{"compound": "V₂CaBaO₇", "space_group": "#62", "method": "r2SCAN+U", "bulk modulus [GPa]": 55}
{"compound": "LiSc2O3", "space_group": "Immm", "method": "r²SCAN", "bulk modulus [GPa]": 160}
{"compound": "tetradymite-type Sb2Te2S", "space_group": "R-3m", "method": "r²SCAN", "bulk modulus [GPa]": 22}
{"compound": "ordered As₂Te₁.₅S₁.₅", "space_group": "#11", "method": "r2SCAN+rVV10", "bulk modulus [GPa]": 25}
{"compound": "Co₂ErSi₂", "space_group": "#139", "method": "r²SCAN", "bulk modulus [GPa]": 164}
{"compound": "Zr₃Ge₂", "space_group": "#127", "method": "r²SCAN", "bulk modulus [GPa]": 130}
{"compound": "Sc₃SbTe₃", "space_group": "#214", "method": "r2SCAN+rVV10", "bulk modulus [GPa]": 49}
{"compound": "IrCa₂Sr", "space_group": "#62", "method": "r²SCAN", "bulk modulus [GPa]": 35}
{"compound": "calcium lanthanum sulphide", "space_group": "#122", "method": "r2SCAN+rVV10", "bulk modulus [GPa]": 71}
{"compound": "Ti₂HfC", "space_group": "#12", "method": "r²SCAN", "bulk modulus [GPa]": 125}
{"compound": "Hf₃N", "space_group": "#182", "method": "r²SCAN", "bulk modulus [GPa]": 163}
{"compound": "Ba₁₀Ge₇O₃", "space_group": "#187", "method": "r2SCAN+rVV10", "bulk modulus [GPa]": 41}
{"compound": "BaCu2SnSe4", "space_group": "P3121", "method": "r²SCAN", "bulk modulus [GPa]": 48}
{"compound": "Sn₂Mg₆Ge", "space_group": "#164", "method": "r²SCAN", "bulk modulus [GPa]": 49}
{"compound": "Zn₂PtTi", "space_group": "#225", "method": "GGA-PBEsol", "bulk modulus [GPa]": 170}
{"compound": "Co₂Sm₃Ge₄", "space_group": "#12", "method": "r²SCAN", "bulk modulus [GPa]": 92}